r2SCAN meta-GGA gives FeAs [P6_3/mmc] (remark: not the ground state) a near-Fermi-level density of states (DOS, window half-width ≈ 0.2 eV) of 1.268 states/eV per atom, an average electron speed at the Fermi level of 2.294 10⁵ m/s, a spin polarization near the Fermi level of -65.97 % and a maximum local spin moment of 2.607 μ_B. In experiments on FeAs (MnP type, Pnma), the ordered moment is 0.5 μB (for Fe, double helix magnetic order). DFT (PBEsol) predicts that Ga2InAs2Sb [Imm2] has an average volume per atom of 26 Å^3/atom.